We ran HSE on SrAg2GeS4 (space group I222) and found that its min[E$_{CB2}$(k) − E$_{CB1}$(k)] for k near the CBM (HSE06, up to 5 eV) is 1.54 eV.

When In$_2$CdGeAs$_4$ (space group I$\bar{4}$2m) is calculated with HSE, the min[E$_{CB2}$(k) − E$_{CB1}$(k)] for k near the CBM (HSE06, up to 5 eV) is 1.39 eV.

When CdTl$_2$GeTe$_4$ (space group I$\bar{4}$2m) is calculated with HSE, the min[E$_{CB2}$(k) − E$_{CB1}$(k)] for k near the CBM (HSE06, up to 5 eV) is 0.45 eV.

When BeCu$_2$SiS$_4$ (space group I$\bar{4}$2m) is calculated with HSE, the min[E$_{CB2}$(k) − E$_{CB1}$(k)] for k near the CBM (HSE06, up to 5 eV) is 0.05 eV.

We ran HSE on In$_4$CdP$_4$S (space group R3m) and found that its min[E$_{CB2}$(k) − E$_{CB1}$(k)] for k near the CBM (HSE06, up to 5 eV) is 0.66 eV.

When AlAgGeSe$_4$ (space group I$\bar{4}$) (carriers: electrons) is calculated with HSE, the min[E$_{CB2}$(k) − E$_{CB1}$(k)] for k near the CBM (HSE06, up to 5 eV) is 1.09 eV.

We ran HSE on SnBeP$_2$ (space group I$\bar{4}$2d) and found that its min[E$_{CB2}$(k) − E$_{CB1}$(k)] for k near the CBM (HSE06, up to 5 eV) is 0.13 eV.

When Al$_3$CuP$_2$Se$_2$ (space group P$\bar{4}$m2) is calculated with HSE, the min[E$_{CB2}$(k) − E$_{CB1}$(k)] for k near the CBM (HSE06, up to 5 eV) is 0.00 eV.

When wurtzite ZnTe is calculated with HSE, the min[E$_{CB2}$(k) − E$_{CB1}$(k)] for k near the CBM (HSE06, up to 5 eV) is 0.06 eV and the HSE06 DOS effective mass m*$_d$ (electron or hole, whichever is larger) is 0.452 m_e.

When In3AsS6 (space group P-1) is calculated with HSE, the min[E$_{CB2}$(k) − E$_{CB1}$(k)] for k near the CBM (HSE06, up to 5 eV) is 0.68 eV.

We ran HSE on wolframite-type TaScO$_4$ (space group P2/c) (carriers: electrons) and found that its min[E$_{CB2}$(k) − E$_{CB1}$(k)] for k near the CBM (HSE06, up to 5 eV) is 0.01 eV.

We ran HSE on AlReGe (space group I4mm) and found that its min[E$_{CB2}$(k) − E$_{CB1}$(k)] for k near the CBM (HSE06, up to 5 eV) is 1.23 eV.

When Al$_3$CuSb$_2$Te$_2$ (space group P$\bar{4}$m2) is calculated with HSE, the min[E$_{CB2}$(k) − E$_{CB1}$(k)] for k near the CBM (HSE06, up to 5 eV) is 0.05 eV.

When Ag$_2$SiTe$_2$Se (space group Cmc2$_1$) is calculated with HSE, the min[E$_{CB2}$(k) − E$_{CB1}$(k)] for k near the CBM (HSE06, up to 5 eV) is 0.63 eV.

We ran HSE on PtTl$_2$Cl$_6$ (space group Fm$\bar{3}$m) and found that its min[E$_{CB2}$(k) − E$_{CB1}$(k)] for k near the CBM (HSE06, up to 5 eV) is 1.00 eV.

When AlZnAsS (space group Pmn2$_1$) is calculated with HSE, the min[E$_{CB2}$(k) − E$_{CB1}$(k)] for k near the CBM (HSE06, up to 5 eV) is 0.00 eV.

We ran HSE on Ga$_3$O$_3$N (space group R$\bar{3}$m) and found that its min[E$_{CB2}$(k) − E$_{CB1}$(k)] for k near the CBM (HSE06, up to 5 eV) is 2.18 eV.

When HgCu$_2$SiTe$_3$S (space group Cm) is calculated with HSE, the min[E$_{CB2}$(k) − E$_{CB1}$(k)] for k near the CBM (HSE06, up to 5 eV) is 1.29 eV.

When alpha-GaAgO$_2$ is calculated with HSE, the min[E$_{CB2}$(k) − E$_{CB1}$(k)] for k near the CBM (HSE06, up to 5 eV) is 4.62 eV.

We ran HSE on Ga$_3$CuAs$_2$Se$_2$ (space group P$\bar{4}$m2) and found that its min[E$_{CB2}$(k) − E$_{CB1}$(k)] for k near the CBM (HSE06, up to 5 eV) is 0.96 eV.

When GaZnCuSe$_3$ (space group Cm) is calculated with HSE, the min[E$_{CB2}$(k) − E$_{CB1}$(k)] for k near the CBM (HSE06, up to 5 eV) is 1.86 eV.

When SnMg$_2$GeP$_4$ (space group I$\bar{4}$) is calculated with HSE, the min[E$_{CB2}$(k) − E$_{CB1}$(k)] for k near the CBM (HSE06, up to 5 eV) is 0.10 eV.

When MgGa2SiN4 (space group I-42m) is calculated with HSE, the min[E$_{CB2}$(k) − E$_{CB1}$(k)] for k near the CBM (HSE06, up to 5 eV) is 0.37 eV.

We ran HSE on Sn$_3$S$_4$ (space group C2/m) and found that its min[E$_{CB2}$(k) − E$_{CB1}$(k)] for k near the CBM (HSE06, up to 5 eV) is 1.94 eV and its larger of the average electron and hole effective masses in HSE06 is 0.40 m_e.